Q: What does HSE give for a pair made of a phosphorus substitutional on nitrogen and a calcium substitutional on gallium in hexagonal GaN (charge 0, spin 1/2, about C3v symmetry, nucleus: Ga with 3 N at 1.91 to 1.95 Å and 1 P at 2.23 Å, 2.23 Å from the atom with the most spin, mean of 3 alike)?
A: The ⁶⁹Ga quadrupole coupling constant is 18.5 MHz, the asymmetry parameter η is 0.64, the integrated spin magnetization in the atom's Voronoi volume is 0.004 electrons, the s-projected spin magnetization within the atom's PAW sphere is -0.003 electrons, the p-orbital spin population in the atom's PAW sphere is -0.004 electrons and the d-orbital spin population in the atom's PAW sphere is 0.006 electrons.

Q: What does DD-PBE0 on HSE06 geometries give for Ca on Ga's site next to interstitial Li in β-Ga2O3 [C2/m] (charge +1, spin 1/2, on the Ga site with 6 O at a mean 2.00 Å, about C1 symmetry, nucleus: Ga with 6 O at 1.94 to 2.07 Å, 4.39 Å from the atom with the most spin)?
A: The ⁶⁹Ga quadrupole coupling constant is 11.3 MHz and the integrated spin magnetization in the atom's Voronoi volume is 0.000 electrons.